| Formula | System | Method | Remark | Shortest Mg–O bond length [Å] | Longest Mg-O bond distance [Å] | Distance from surface Mg to the bonded O atom of the adsorbate [Å] |
|---|---|---|---|---|---|---|
| pristine MgO(100) | surface Mg atom (bonded to 5 O, and to O of the adsorbate; 0.1 Å above the adsorbate-free surface's top heavy atom; one of 2 alike) beside intact adsorbed MoO2Cl2, adsorbate coverage of 0.71 per nm² | r2SCAN+rVV10 | a bond of the surface opens | 2.00 | 2.34 | 2.13 |